Computed values

* RbI(100) covered by ScPt$_{3}$(100): r2SCAN+rVV10 minimum interfacial distance 2.82 Å, interfacial dipole 2.21 eV
* Ba$_{2}$ZnO$_{3}$(001) covered by InP(100), fit 2: r2SCAN+rVV10 minimum interfacial distance 1.66 Å
* R-3m Y2C(10-14) on Pmc21 AlInN2(110) [wurtzite (10-10)]: r2SCAN+rVV10 minimum interfacial distance 2.11 Å, interfacial dipole -0.767 eV
* Pm-3m TmMg(110) on P-3m1 Ge2Sb2Te5(0001): r2SCAN+rVV10 minimum interfacial distance 2.67 Å, interfacial dipole -0.466 eV
* PtAs$_{2}$(100) covered by Ag(100): r2SCAN+rVV10 minimum interfacial distance 2.60 Å, interfacial dipole -1.01 eV
* TiPtGe(110) covered by Mg(10$\bar{1}$1): r2SCAN+rVV10 minimum interfacial distance 2.63 Å, interfacial dipole -0.244 eV
* Si(100) covered by ZnIn$_{2}$Se$_{4}$(001), fit 3: r2SCAN+rVV10 minimum interfacial distance 2.35 Å, interfacial dipole 0.0755 eV
* tetragonal HfO$_{2}$(001) covered by Ti$_{2}$AlC(0001): r2SCAN+rVV10 minimum interfacial distance 2.04 Å, interfacial dipole 0.781 eV
* TaAs(001) covered by TiC(100): r2SCAN+rVV10 minimum interfacial distance 2.12 Å, contact potential difference (CPD) 0.195 eV
* Cu$_{3}$VSe$_{4}$(100) covered by Pr$_{2}$O$_{2}$Se(01$\bar{1}$1): r2SCAN+rVV10 minimum interfacial distance 2.25 Å
* KCuO$_{2}$(110) covered by PdAs$_{2}$(110): r2SCAN+rVV10 minimum interfacial distance 2.24 Å, interfacial dipole 2.11 eV
* Fd-3m Si(100) on Fd-3m Ge(100), fit 2: r2SCAN+rVV10 minimum interfacial distance 2.42 Å, interfacial dipole 0.308 eV
* GeSb$_{2}$Te$_{4}$(0001) covered by Th(111): r2SCAN+rVV10 minimum interfacial distance 3.10 Å, interfacial dipole -0.593 eV
* ZnTe(110) covered by Ti$_{5}$Se$_{4}$(100): r2SCAN+rVV10 minimum interfacial distance 2.66 Å, interfacial dipole -0.863 eV
* PbZrO$_{3}$(001) covered by RuAl(100): r2SCAN+rVV10 minimum interfacial distance 2.04 Å, interfacial dipole 0.822 eV
* trigonal GeO$_{2}$(01$\bar{1}$1) covered by In$_{6}$S$_{7}$(001), fit 2: r2SCAN+rVV10 minimum interfacial distance 2.16 Å
* NiBr$_{2}$(0001) covered by Nb$_{3}$Te(111): r2SCAN+rVV10 minimum interfacial distance 2.69 Å, interfacial dipole -1.23 eV
* ferroelectric orthorhombic ZrO$_{2}$(110) covered by TiAl(101), fit 2: r2SCAN+rVV10 minimum interfacial distance 1.90 Å, interfacial dipole 1.74 eV
* BaSiO$_{3}$(001) covered by Ni$_{3}$Se$_{2}$(01$\bar{1}$2): r2SCAN+rVV10 minimum interfacial distance 1.94 Å, interfacial dipole 1.07 eV
* BaPdS$_{2}$(110) covered by Ta(110): r2SCAN+rVV10 minimum interfacial distance 2.39 Å, interfacial dipole 2.13 eV
* In$_{4}$Se$_{3}$(010) covered by YSb(100): r2SCAN+rVV10 minimum interfacial distance 2.97 Å, interfacial dipole -0.398 eV
* NdAlO$_{3}$(01$\bar{1}$2) covered by Al(100), fit 3: r2SCAN+rVV10 minimum interfacial distance 1.75 Å, interfacial dipole 2.33 eV
* trigonal SiO$_{2}$(10$\bar{1}$0) covered by B$_{6}$O(0001), fit 2: r2SCAN+rVV10 minimum interfacial distance 1.41 Å
* CdAs$_{2}$(100) covered by TmMg(111): r2SCAN+rVV10 minimum interfacial distance 2.72 Å, interfacial dipole -0.818 eV